Calculated properties

| compound | case | functional | remark | intrinsic coercive field from the maximum slope of the switching path, forward [MV/cm] | backward intrinsic coercive field (maximum-slope estimate from the switching path) [MV/cm] |
|---|---|---|---|---|---|
| polar orthorhombic (Pca21) ZrO2 with Ba on 3.12% of the cation sites and compensating vacancies on 1.56% of the O sites | (001)-oriented film at +1% epitaxial strain, biaxial, one Zr31BaO63 special quasirandom structure, uniform switching through the Pbcm phase, oxygen ions passing through the cation planes | PBEsol | the same calculation in r2SCAN+rVV10 missed its lab check; real films switch at far lower fields | 15.0 | 14.7 |
| polar orthorhombic (Pca21) HfO2 with Cd on 6.25% of the cation sites and compensating vacancies on 3.12% of the O sites | no applied stress, one quasirandom Hf30Cd2O62 supercell, single-domain homogeneous reversal, Pbcm-mediated, O crossing from one side of the cation planes to the other | LDA | the same calculation in r2SCAN+rVV10 missed its lab check; real films switch at far lower fields | 20.5 | 20.3 |
| polar orthorhombic (Pca21) HfO2 with Y on 12.5% of the cation sites and compensating vacancies on 3.12% of the O sites | no applied stress, one quasirandom Hf28Y4O62 supercell, single-domain homogeneous reversal by way of the T phase (P4_2/nmc) | PBEsol | the same calculation in r2SCAN+rVV10 missed its lab check; real films switch at far lower fields | 8.8 | 3.0 |
| Pca2_1 Hf0.5Zr0.5O2:(Gd,Ce) with 6.25% Gd and 3.12% Ce on the cation sublattice and 1.56% charge-compensating V_O on the O sublattice | no applied stress, Zr15Hf14Gd2CeO63 quasirandom supercell (one configuration), homogeneous reversal via polar-spacer layer interchange | r2SCAN | the same calculation in r2SCAN+rVV10 missed its lab check; real films switch at far lower fields | 10.1 | 6.6 |
| polar orthorhombic (Pca21) HfO2 with La on 6.25% of the cation sites and Mo on 3.12% of the cation sites | stress-free, one quasi-random Hf29La2MoO64 cell, uniform polarization reversal through the tetragonal structure | PBEsol | the same calculation in r2SCAN+rVV10 missed its lab check; real films switch at far lower fields | 10.9 | 13.1 |
| Ca and Si co-doped wurtzite AlN (12.5% and 12.5% of cation sites, respectively) | zero stress, single Al36Ca6Si6N48 SQS, homogeneous polarization switching via the nonpolar h-BN-like phase | r2SCAN+rVV10 | this method missed its lab check; real films switch at far lower fields | 35.0 | 34.2 |
| ZrO2 (polar orthorhombic, No. 29) doped with Sc and Ta on 12.5% and 12.5% of the cation sites respectively | no applied stress, one quasirandom Zr24Sc4Ta4O64 supercell, single-domain homogeneous reversal by way of the T phase (P4_2/nmc) | r2SCAN+rVV10 | this method missed its lab check; real films switch at far lower fields | 10.4 | 13.4 |
| Hf0.5Zr0.5O2 (polar orthorhombic, No. 29) doped with Ga and Ta on 6.25% and 6.25% of the cation sites respectively | no applied stress, Hf14Zr14Ga2Ta2O64 quasirandom supercell (one configuration), homogeneous reversal via polar-spacer layer interchange | r2SCAN+rVV10 | this method missed its lab check; another path to the same state is lower; real films switch at far lower fields | 12.2 | 10.7 |
| Pca2_1 Hf0.5Zr0.5O2:(Al,Ce) with 6.25% Al and 3.12% Ce on the cation sublattice and 1.56% charge-compensating V_O on the O sublattice | no applied stress, one quasirandom Zr15Hf14Al2CeO63 supercell, single-domain homogeneous reversal, Pbcm-mediated, O crossing from one side of the cation planes to the other | PBEsol | the same calculation in r2SCAN+rVV10 missed its lab check; real films switch at far lower fields | 14.7 | 15.0 |
| wurtzite Al0.75Sc0.25N with 4.17% Gd on the cation sublattice | zero stress, single Al34Sc12Gd2N48 SQS, homogeneous polarization switching via the nonpolar h-BN-like phase | r2SCAN+rVV10 | this method missed its lab check; real films switch at far lower fields | 18.7 | 17.9 |
| polar orthorhombic (Pca21) HfO2 | (001) film at -3% biaxial strain, uniform polarization reversal with the polar and spacer layers swapping roles | PBEsol | the same calculation in r2SCAN+rVV10 missed its lab check; real films switch at far lower fields | 20.5 | 21.3 |
| polar orthorhombic (Pca21) Hf0.5Zr0.5O2 with Ca on 3.12% of the cation sites and compensating vacancies on 1.56% of the O sites | (111)-oriented film at -2% epitaxial strain, biaxial, one Zr16Hf15CaO63 special quasirandom structure, uniform switching through the Pbcm phase, oxygen ions passing through the cation planes | r2SCAN+rVV10 | this method missed its lab check; real films switch at far lower fields | 15.8 | 18.1 |
| wurtzite GaN with Sc on 8.33% of the cation sites | (0001) film at -2% biaxial strain, one quasi-random Ga44Sc4N48 cell, uniform polarization reversal through the layered hexagonal structure | r2SCAN+rVV10 | this method missed its lab check; real films switch at far lower fields | 49.3 | 48.8 |
| wurtzite GaN with Zn on 25% of the cation sites and Ti on 25% of the cation sites | stress-free, one quasi-random Ga24Zn12Ti12N48 cell, uniform polarization reversal through the layered hexagonal structure | r2SCAN+rVV10 | this method missed its lab check; real films switch at far lower fields | 22.5 | 21.0 |
| Ce-doped polar orthorhombic ZrO2 (Pca2₁) with Ce on 6.25% of cation sites | no applied stress, one quasirandom Zr30Ce2O64 supercell, single-domain homogeneous reversal by way of the T phase (P4_2/nmc) | r2SCAN | the same calculation in r2SCAN+rVV10 missed its lab check; real films switch at far lower fields | 8.6 | 8.3 |
| polar orthorhombic (Pca21) ZrO2 with Ce on 12.5% of the cation sites, with the dopants filling adjacent cation planes in turn, normal to the polar phase's c axis | stress-free, Zr28Ce4O64 cell, uniform polarization reversal with oxygen crossing the cation planes, through Pbcm | r2SCAN | the same calculation in r2SCAN+rVV10 missed its lab check; real films switch at far lower fields | 13.6 | 13.6 |